Computed values

polar Pca2₁ HfO2 containing Er on 18.8% of cation sites together with compensating O-site vacancies on 4.69% of O sites, zero external stress, random alloy modelled by one Hf26Er6O61 SQS
functional: r2SCAN+rVV10
remark: not checked against measurements; the polar phase is strongly distorted
arithmetic mean of the Voigt and Reuss bulk moduli: 214 GPa
Hill-averaged shear modulus: 92 GPa

breakup of the free negative ion OsO2F2⁻ into OsOF2⁻ and O fragments
functional: ωB97M-V//ωB97X-D3(BJ)
remark: not checked against measurements
ΔE_diss(0 K): 5.15 eV

glassy HfAl2O5, reaction Hf-O + HF → Hf-F + H-O of one molecule with one Hf-O bond, one Hf–O bond (2.12 Å, chosen for a low saddle-point energy), Hf under attack 6-fold coordinated by O, leaving O shared by 2 Al and 1 Hf at 100° and 106° to the bond
functional: r2SCAN on r2SCAN+rVV10 geometries
remark: the same calculation in r2SCAN+rVV10 missed its lab check on reaction energies; a learned potential made the glass; the search is unsure in glasses with a metal; the molecule falls apart with no barrier; the attacked bond doesn't fully break
ΔE_rxn (vs. free molecule + empty glass, negative = favourable): -0.47 eV

reaction Ni(cyclo[CCHCHCHCH])(Cp)* → Ni(Cp)* + cyclo[CCHCHCHCH]* on Al/Ni-terminated NiAl(110)
functional: harmonic transition-state theory on RPBE//rev-vdW-DF2
remark: the saddle has no imaginary mode on a rigid slab
log10(kf/s⁻¹) at 200 °C: 9.1
log10(kf/s⁻¹) at 300 °C: 9.7
log10(kf/s⁻¹) at 400 °C: 10.1
common logarithm of the rate constant of the back reaction in s⁻¹ per site, at 300 °C and unit coverages: 7.4

SiF3 adsorbate on a hydroxylated α-Al2O3(0001) surface with a bridging OH coverage of 15.3 per nm², molecular adsorbate, areal density 0.73 nm⁻²
functional: HSE06-D3//r2SCAN+rVV10
remark: not checked against measurements
binding energy to the surface (negative if bound): -0.97 eV

gaseous CoCp(PH3)⁻, anion of: (cyclopentadienyl)(phosphine)cobalt
functional: ωB97M-V//ωB97X-D3(BJ)
2S+1 (ground state): 2

Cl adatom on freestanding monolayer 1T-HfS2
functional: r2SCAN+rVV10+SOC
remark: one charge is never the lowest in HSE06 (negative U); such values missed their lab check
(1+/0) thermodynamic transition level above the valence band edge: 0.86 eV
(1+/0) thermodynamic transition level below the conduction band edge: 0.71 eV
(+1/0) charge transition level relative to the vacuum level: -5.78 eV
(0/1-) thermodynamic transition level above the valence band edge: 0.19 eV
(0/1-) thermodynamic transition level below the conduction band edge: 1.37 eV
(0/-1) charge transition level relative to the vacuum level: -6.45 eV

substrate-free HfO2 film 2 cation layers thick, cut parallel to the (100) plane of the antipolar Pbca crystal, indexing cell: 10.0 × 5.2 × 5.0 Å, adsorbates: none
functional: one-shot HSE06 on r2SCAN+rVV10 orbitals and geometries
remark: not checked against measurements; the k-mesh can miss a band edge
VBM depth below the mean vacuum level of the two faces: 8.26 eV
depth of the conduction band minimum below the vacuum level, averaged over both faces: 2.76 eV
computed band-gap energy (counting any surface states): 5.5 eV

TiN(001)/a-HfO2/TiN(001) stack with an interstitial O, 1.9 Å from the outermost atomic plane of the electrode at interface 2, 8.6×10¹³ cm⁻²
functional: HSE06 hybrid DFT
remark: one site in one model; the defect moves or rebonds away from this site
defect-induced gain in Bader electrons of the electrode: -0.86
Bader effective charge of the O atom (negative = electrons gained): -1.32 e

decomposition of surface-bound CH2CCH to surface-bound CHCCH and hydrogen adatom on Mo(110)
functional: optB88-vdW//rev-vdW-DF2
remark: not checked against measurements
energy change of the surface reaction, each species adsorbed on its own: -0.25 eV

restructured a-SiO2 terminated by free OH after adsorption of 0.7 HCl molecules per nm², reaction HCl(g) → HCl(surface, split or whole), 1.45 nm² surface cell
functional: rev-vdW-DF2//r2SCAN+rVV10
remark: not checked against measurements; a rebuilt layer, which a real surface needn't reach; its edge-sharing tetrahedra may be unusually reactive; one patch of a glass that a learned potential made
coverage-averaged reaction energy, 0 → this coverage: -1.71 eV

clean monoclinic ZrO2(-111), reaction Hf(NMe2)4 → Hf(NMe2)3* + NMe2* (dissociative adsorption), 1.33 nm² surface cell
functional: RPBE//r2SCAN+rVV10
remark: not checked against measurements
precursor-state adsorption energy before reaction (negative = bound): 0.00 eV
energy of reaction, from isolated reactants to product: 0.42 eV
reaction energy at the most stable site found, from separated reactants to product: -0.40 eV

barium titanium oxide (BaTiO3) (space group P4mm), tetragonal perovskite structure, in tension along [100], other stresses relaxed
functional: r2SCAN meta-GGA
remark: in r2SCAN the structure is unstable, or nearly so, even before it's strained
transverse strain ε_[010] under an applied tensile strain of 15%: -2.8 %
transverse strain ε_[010] under an applied tensile strain of 17.5%: -3.2 %
transverse strain ε_[010] under an applied tensile strain of 20%: -3.5 %
transverse strain ε_[010] under an applied tensile strain of 22.5%: -3.8 %
transverse strain ε_[010] under an applied tensile strain of 25%: -4.0 %
transverse strain ε_[010] under an applied tensile strain of 27.5%: -4.2 %

reaction of TiI4 with N2H4 to form Ti(NH2NH)I3 and HI in the gas phase
functional: ωB97M-V//ωB97X-D3(BJ)
remark: this method missed its lab check on activation energies
ΔHTS (298 K, singlet, step 2 of 2, vs. separated reactants): -22.1 kJ/mol

a-InGaZnO4 model prepared by cooling at 270 K/ps, O atom (bonded to 1 In, 1 Ga and 2 Zn; 3.48 Å from the defect) at interstitial H (charge +1; as a hydroxyl; nearest metals Ga at 2.5 Å, In at 2.7 Å, Zn at 3.0 Å, In at 3.2 Å and Ga at 3.6 Å)
functional: LAK on r2SCAN geometries
remark: such values missed their lab check; a learned potential made the glass; the sign means little, as η is near 1
oxygen-17 quadrupolar coupling C_Q: -3.19 MHz

Ru (space group P63/mmc), in hydrostatic tension
functional: r2SCAN meta-GGA
remark: past the first instability in r2SCAN
relative volume change at 10% mean linear strain: 33.1 %
relative volume change at 12% mean linear strain: 40.5 %
relative volume change at 14% mean linear strain: 48.1 %
relative volume change at 16% mean linear strain: 56.0 %
relative volume change at 18% mean linear strain: 64.1 %

CH3NCCH2 adsorbed on Si-terminated MnP-type RhSi(011) (axes b < a < c)
functional: optB88-vdW//rev-vdW-DF2
remark: the same calculation in rev-vdW-DF2 missed its lab check on binding energies
harmonic Gibbs free energy of adsorption at 10 Pa and 200 °C: -0.71 eV
harmonic Gibbs free energy of adsorption at 10 Pa and 300 °C: -0.41 eV
harmonic Gibbs free energy of adsorption at 10 Pa and 400 °C: -0.12 eV

gas-phase dissociation SeCl(OiPr)⁻ → Se(OiPr)⁻ + Cl
functional: ωB97M-V//ωB97X-D3(BJ)
remark: not checked against measurements
ΔE_diss(0 K): 2.51 eV

indium monoantimonide (InSb) (space group F-43m), (111) coherent twin boundary, rotation-type twin, boundary-to-boundary separation 34 Å
functional: HSE06 on r2SCAN geometries
remark: not checked against measurements; the cell has little or no gap; a shift away from the gap comes only from the repetition
computed bandgap narrowing: -0.010 eV
valence band edge shift with respect to the perfect crystal: -0.002 eV
conduction band offset relative to the perfect crystal (positive upward): 0.009 eV

amorphous phosphosilicate with a 1:8 phosphorus-to-silicon atom ratio (represented by Si32P4O74), reaction P-O + HF → P-F + H-O of one molecule with one P-O bond, single 1.58 Å bond picked for low TS energy, attacked P 4-fold coordinated by O, leaving O 2-fold coordinated by P, bond angle at that O 132°
functional: rev-vdW-DF2 on r2SCAN+rVV10 geometries
remark: the same calculation in r2SCAN+rVV10 missed its lab check on reaction energies; the glass is a bond-switching model
ΔE_rxn (vs. free molecule + empty glass, negative = favourable): -0.21 eV

diamond cubic elemental silicon (space group Fd-3m), F(i)–Au(Si) complex, charge +1, spin 1/2, about Cs symmetry, nucleus: Si with 4 Si at 2.34 to 2.37 Å, 5.6 Å from the atom with the most spin
functional: DD-PBE0 on HSE06 geometries
remark: the isotropic part lacks core polarization
²⁹Si isotropic hf coupling (Axx + Ayy + Azz)/3: -23.4 MHz
anisotropic ²⁹Si hyperfine constant b (A∥ = a + 2b): -0.63 MHz

the intermediate in the aqueous oxidation of the Si-Si bond of SiH2(OH)-Si(OH)3 (a cluster model of silicon) by HO2⁻, 3 further explicit waters, etchant at 1 mol/L, multistep oxidation; at this point: adduct
functional: ωB97M-V/SMD//B3LYP-D4
WBI(Si–Si_leaving): 0.85
net atomic charge of the silicon centre from intrinsic atomic orbitals: 0.73 e
intrinsic atomic orbital (IAO) charge of the departing silicon: 1.47 e

one Ni atom on free-standing monolayer 1H-MoS2 with two S vacancies, one in each face and as close as they can be, at 4% biaxial tension, where it lands
functional: r2SCAN+rVV10
remark: this method missed its lab check
atom-to-midplane distance of the sheet: 1.64 Å

aqueous equilibrium [TiF6]²⁻ + F⁻ ⇌ [TiF7]³⁻
functional: r2SCAN-D4/SMD//B3LYP-D4 with no outer waters
remark: the same calculation in ωB97M-V/SMD missed its lab check; the method's mean absolute error on like measurements is 8.8 log units
log K for binding at 25 °C: -15.8

Lu(C5H5)3 (solid), molecular crystal, space group P212121, 4 formula units per primitive cell, hypothetical packing copied from the Yb analogue
functional: r2SCAN-D4//rev-vdW-DF2
remark: the same calculation in rev-vdW-DF2 missed its lab check on differences between like compounds
static sublimation energy without vibrational contributions: 106.7 kJ/mol
ΔH_subl at T = 298 K: 101.2 kJ/mol
van der Waals (D4) contribution to the static-lattice sublimation energy: 61.4 kJ/mol

a-HfO2 on a-In3GaZn2O8, Zn atom (bonded to 3 O at 1.85 to 1.93 Å; 2.9 Å from the defect's centre; 1.5 Å into the amorphous In3GaZn2O8 from the interface) at an O vacancy with added H (charge +3; 0.3 Å into the amorphous HfO2 from the interface) in a stack
functional: HSE06 ΔSCF
remark: atoms' shifts narrowly missed their lab check; one small model of the interface; includes a wider rearrangement of the stack; atoms move off their sites; the passivant doesn't stay bonded at the defect
Zn 2p core-level shift relative to the same atom in the defect-free structure: 1.69 eV

Ca–Re pair (neutral atoms, isolated), lowest-lying state found, unrestricted orbitals
functional: scalar-relativistic ωB97M-V
remark: unlike r2SCAN's
excess of α over β electrons at an interatomic distance of 2.4 Å: 5

polar orthorhombic (Pca21) Hf0.5Zr0.5O2 with La on 6.25% of the cation sites, Sc on 6.25% of the cation sites and compensating vacancies on 3.12% of the O sites, stress-free, one quasi-random Hf14Zr14La2Sc2O62 cell, uniform polarization reversal with oxygen crossing the cation planes, through Pbcm
functional: r2SCAN+rVV10
remark: the polar phase is strongly distorted
saddle-point volume per cation site: 34.10 Å^3
computed band-gap energy (at the transition state): 4.1 eV

La/Ta co-substituted HfO2 (monoclinic, P21/c) with cation fractions of 6.25% and 6.25%, respectively, zero external stress, random alloy modelled by one Hf28La2Ta2O64 SQS
functional: GGA-PBEsol
remark: not checked against measurements
energy relative to the polar orthorhombic Pca2_1 phase: -40.7 meV per formula unit

an adlayer of CH3C on Si-terminated C54-TiSi2(111), 1.36 nm² cell
functional: RPBE//rev-vdW-DF2
remark: not checked against measurements
E_f per adsorbate at 0.7 nm⁻² (average, referenced to CH4(g) and H2(g)): 2.60 eV
E_f per adsorbate at 2.9 nm⁻² (average, referenced to CH4(g) and H2(g)): 2.58 eV
E_f per adsorbate at 4.4 nm⁻² (average, referenced to CH4(g) and H2(g)): 2.56 eV
E_f per adsorbate at 8.8 nm⁻² (average, referenced to CH4(g) and H2(g)): 2.99 eV

metal-insulator-metal stack (amorphous HfO2, TaN(001) electrodes, O excess of 4.8 atoms/nm²), N atom (bonded to 6 Ta at 2.15 to 2.28 Å; 4.4 Å into the electrode from the electrode's outer plane) in a stack
functional: LAK ΔSCF on r2SCAN geometries
remark: atoms' shifts narrowly missed their lab check; one small model of the interface; the stack has a lower, rebuilt form
N 1s BE (vs. EF, calibrated to one measured line): 397.93 eV
N 1s binding energy shift relative to the average peak position in the electrode interior: -0.04 eV

HCOOH adsorbed on hydroxylated wurtzite ZnO(10-10), with 3.0 terminal OH, 3.0 bridging OH and 3.0 H2O per nm², coverage 0.75 per nm², intact
functional: r2SCAN+rVV10
remark: at best metastable, as a reacted form is lower in r2SCAN+rVV10
shortest O-H···O hydrogen bond length, from the adsorbate's H to the acceptor: 1.46 Å
maximum change in O–H bond length upon adsorption: 0.082 Å
maximum change in C–O bond length upon adsorption: -0.052 Å
maximum change in C–H bond length upon adsorption: 0.001 Å